First-principles data

Compound; Space group; System; measured; Functional; Lattice constant a [Å]; Density [g/cm³]; Mean distance to the nearest neighbour [Å]; Shortest distance from Ta to its first shell of neighbours [Å]; Longest distance from Ta to its first shell of neighbours [Å]; Strain normal to the (111) plane [%]
L12 Co3Ta; Pm-3m; +2.4% biaxial strain parallel to (111); unstrained Co3Ta (α, Cu3Au type, Pm-3m): a = 3.647 Å (metastable phase, X-ray diffraction), density = 12.25 g/cm³ (X-ray density, metastable phase, X-ray diffraction); r²SCAN; 3.643; 12.30; 2.545; 2.545; 2.607; -1.276